At the MACE-MPA-0 (machine-learned potential) level, a Vac(V)× center (next to 6 S) in V₂W₂S₇Se (space group P3m1, No. 156) (36-atom cell, from the pure elements) (remark: doubtful: it includes the strain energy of another functional's geometry) shows a formation energy of 4.87 eV.

At the HSE06 level, a Cu(Pd)× center (site 2 of 7) in BiCuPd₁₄ (space group Amm2, No. 38) (32-atom cell, from the pure elements) (remark: doubtful: it includes the strain energy of another functional's geometry) shows a formation energy of -0.44 eV.

At the MACE-MPA-0 (machine-learned potential) level, a Ca(Zn)× center in Ga₃ZnCa (space group I4̄m2, No. 119) (25-atom cell, from the pure elements) shows a formation energy of 0.66 eV.

According to PET-OMat-S (machine-learned potential), a V(Ni)× center (site 2 of 4) in Ni₈HfMg₃ (space group Cm, No. 8) (36-atom cell, from the pure elements) has a formation energy of 1.50 eV.

According to rev-vdW-DF2, a V(Te)× center (site 2 of 2) in Ga₈Te₂Se₃S₃ (space group P1, No. 1) (32-atom cell, from the pure elements) has a formation energy of 1.51 eV.

At the PBEsol level, a V(P)× center (site 2 of 6) in Al₂GaIn₃P₆ (space group Cm, No. 8) (36-atom cell, from the pure elements) shows a formation energy of 3.02 eV.

According to PBEsol, a V(Sc)× center (next to 1 C and 2 N) in Sc₄CN (space group P2/m, No. 10) (24-atom cell, from the pure elements) has a formation energy of 3.21 eV.

According to HSE06, a V(Hf)× center (site 1 of 2) in Hf₃GeO₈ (space group P2/m, No. 10) (24-atom cell, from the pure elements) has a formation energy of 17.57 eV.

At the MACE-MPA-0 (machine-learned potential) level, a Laᵢ× center in SnZn₅La₂ (space group P2₁/m, No. 11) (32-atom cell, from the pure elements) shows a formation energy of 0.71 eV.

At the r²SCAN+D3(BJ) level, a Hfᵢ× center in VHfS₂Se₂ (space group Cm, No. 8) (36-atom cell, from the pure elements) shows a formation energy of -4.03 eV.

According to r²SCAN+D3(BJ), a Sb(Se)× center (6-fold site) in Sb₂Se (space group P3̄m1, No. 164) (36-atom cell, Sb-rich) has a formation energy of 0.36 eV.

At the r²SCAN+rVV10 level, a Liᵢ× center in MnLi₂TeO₆ (space group C2, No. 5) (30-atom cell, from the pure elements) shows a formation energy of -2.48 eV.

According to MACE-MPA-0 (machine-learned potential), an Irᵢ× center in Ir₄La₂GeSi₃ (space group P4̄m2, No. 115) (30-atom cell, from the pure elements) has a formation energy of 2.11 eV.

According to r²SCAN, a neutral Ge-on-Ni antisite (13-fold site) in Ni2Ge (space group P-62m) (27-atom cell, Ge-rich) has a formation energy of 1.10 eV.

At the HSE06 level, a V(Se)× center (site 6 of 6) in Zn₃Cd₅Se₆Te₂ (space group R3m, No. 160) (48-atom cell, from the pure elements) shows a formation energy of 3.14 eV.

According to r²SCAN, a neutral Ti vacancy in Ti2RuRh (space group Fm-3m) (32-atom cell, from the pure elements) has a formation energy of 1.96 eV.